{"formula": "Mn3FeSe6", "sg": "R3, rhombohedral", "xc": "r2SCAN meta-GGA", "site moments (Fe) [μB]": -3.58}